{"formula": "Si-doped polar orthorhombic Hf0.5Zr0.5O2 (Pca2₁) with Si on 6.25% of cation sites", "case": "(111) film at -2% biaxial strain, one quasi-random Hf15Zr15Si2O64 cell, single domain, axis 1 the long one and 3 along the polarization as counted from fluorite", "xc": "r2SCAN", "remark": "not checked against measurements", "elastic constant C11 [GPa]": 301, "elastic constant C22 [GPa]": 396, "elastic constant C33 [GPa]": 388, "elastic constant C23 [GPa]": 146, "elastic constant C13 [GPa]": 95, "elastic constant C12 [GPa]": 135}
{"formula": "polar orthorhombic (Pca21) Hf0.5Zr0.5O2 with Ni on 6.25% of the cation sites and compensating vacancies on 3.12% of the O sites", "case": "stress-free, one quasi-random Hf15Zr15Ni2O62 cell, single domain, axis 1 the long one and 3 along the polarization as counted from fluorite", "xc": "r2SCAN", "remark": "not checked against measurements", "elastic constant C11 [GPa]": 337, "elastic constant C22 [GPa]": 375, "elastic constant C33 [GPa]": 388, "elastic constant C23 [GPa]": 130, "elastic constant C13 [GPa]": 106, "elastic constant C12 [GPa]": 134}
{"formula": "polar orthorhombic (Pca21) Hf0.5Zr0.5O2 with Ce on 6.25% of the cation sites", "case": "(111) film at +3% biaxial strain, one quasi-random Hf15Zr15Ce2O64 cell, single domain, axis 1 the long one and 3 along the polarization as counted from fluorite", "xc": "r2SCAN", "remark": "not checked against measurements", "elastic constant C11 [GPa]": 141, "elastic constant C22 [GPa]": 331, "elastic constant C33 [GPa]": 337, "elastic constant C23 [GPa]": 83, "elastic constant C13 [GPa]": 11, "elastic constant C12 [GPa]": 27}
{"formula": "Li-Si co-doped wurtzite GaN with 12.5% Li and 25% Si on the cation sites", "case": "stress-free, one quasi-random Ga30Si12Li6N48 cell, single domain", "xc": "r2SCAN+rVV10", "remark": "not checked against measurements", "elastic constant C11 [GPa]": 341, "elastic constant C12 [GPa]": 120, "elastic constant C13 [GPa]": 90, "elastic constant C33 [GPa]": 376, "elastic constant C44 [GPa]": 96}
{"formula": "cation-codoped polar orthorhombic Hf0.5Zr0.5O2 containing Ga (6.25% of cation sites) and Ta (6.25% of cation sites)", "case": "stress-free, one quasi-random Hf14Zr14Ga2Ta2O64 cell, single domain, axis 1 the long one and 3 along the polarization as counted from fluorite", "xc": "r2SCAN+rVV10", "remark": "not checked against measurements", "elastic constant C11 [GPa]": 342, "elastic constant C22 [GPa]": 387, "elastic constant C33 [GPa]": 389, "elastic constant C23 [GPa]": 128, "elastic constant C13 [GPa]": 98, "elastic constant C12 [GPa]": 128}
{"formula": "cation-codoped polar orthorhombic ZrO2 containing La (3.12% of cation sites) and Ta (3.12% of cation sites)", "case": "stress-free, one quasi-random Zr30LaTaO64 cell, single domain, axis 1 the long one and 3 along the polarization as counted from fluorite", "xc": "PBEsol", "remark": "not checked against measurements", "elastic constant C11 [GPa]": 346, "elastic constant C22 [GPa]": 369, "elastic constant C33 [GPa]": 351, "elastic constant C23 [GPa]": 126, "elastic constant C13 [GPa]": 108, "elastic constant C12 [GPa]": 140}
{"formula": "wz-GaN with a cation-site Y concentration of 16.7%", "case": "(0001) film at +3% biaxial strain, one quasi-random Ga40Y8N48 cell, single domain", "xc": "PBEsol", "remark": "not checked against measurements", "elastic constant C11 [GPa]": 241, "elastic constant C12 [GPa]": 97, "elastic constant C13 [GPa]": 94, "elastic constant C33 [GPa]": 230, "elastic constant C44 [GPa]": 81}
{"formula": "Gd/F co-substituted polar orthorhombic ZrO2, Gd at 3.12% of the cation sublattice and F at 1.56% of the anion sublattice", "case": "stress-free, one quasi-random Zr31GdO63F cell, single domain, axis 1 the long one and 3 along the polarization as counted from fluorite", "xc": "HSE06", "remark": "not checked against measurements", "elastic constant C11 [GPa]": 343, "elastic constant C22 [GPa]": 397, "elastic constant C33 [GPa]": 390, "elastic constant C23 [GPa]": 130, "elastic constant C13 [GPa]": 99, "elastic constant C12 [GPa]": 132}
{"formula": "O-deficient orthorhombic Pca2_1 HfO2 with uncompensated vacancies on 3.12% of the O sites", "case": "(111) film at 0% biaxial strain, Hf32O62 cell, single domain, axis 1 the long one and 3 along the polarization as counted from fluorite", "xc": "LDA", "remark": "not checked against measurements", "elastic constant C11 [GPa]": 421, "elastic constant C22 [GPa]": 401, "elastic constant C33 [GPa]": 365, "elastic constant C23 [GPa]": 132, "elastic constant C13 [GPa]": 131, "elastic constant C12 [GPa]": 170}
{"formula": "polar Pca2₁ HfO2 containing Y on 6.25% of cation sites together with compensating O-site vacancies on 1.56% of O sites", "case": "(111) film at -1% biaxial strain, one quasi-random Hf30Y2O63 cell, single domain, axis 1 the long one and 3 along the polarization as counted from fluorite", "xc": "r2SCAN", "remark": "not checked against measurements", "elastic constant C11 [GPa]": 395, "elastic constant C22 [GPa]": 405, "elastic constant C33 [GPa]": 403, "elastic constant C23 [GPa]": 136, "elastic constant C13 [GPa]": 124, "elastic constant C12 [GPa]": 159}
{"formula": "wurtzite GaN with Sr on 12.5% of the cation sites and Sn on 12.5% of the cation sites", "case": "stress-free, one quasi-random Ga36Sr6Sn6N48 cell, single domain", "xc": "HSE06", "remark": "not checked against measurements", "elastic constant C11 [GPa]": 266, "elastic constant C12 [GPa]": 115, "elastic constant C13 [GPa]": 94, "elastic constant C33 [GPa]": 278, "elastic constant C44 [GPa]": 72}
{"formula": "cation-codoped polar orthorhombic ZrO2 containing Mg (3.12% of cation sites) and W (3.12% of cation sites)", "case": "stress-free, one quasi-random Zr30MgWO64 cell, single domain, axis 1 the long one and 3 along the polarization as counted from fluorite", "xc": "LDA", "remark": "not checked against measurements", "elastic constant C11 [GPa]": 384, "elastic constant C22 [GPa]": 383, "elastic constant C33 [GPa]": 365, "elastic constant C23 [GPa]": 128, "elastic constant C13 [GPa]": 121, "elastic constant C12 [GPa]": 157}